Crystal, Case, Functional, Remark, Hirshfeld charge of the S atom (in the top atomic layer) [e], Hirshfeld charge of the S atom (in the second atomic layer) [e], Hirshfeld charge of the S atom (in the third atomic layer (under a dimer row)) [e]
H-terminated Si(001)-(2×1) under −3.0% biaxial strain, "neutral S atom on Si's site, 2.22 nm² cell", r²SCAN+rVV10, a carrier lies partly on the slab's underside; includes a rearrangement of the surface, 0.07, 0.01, 0.02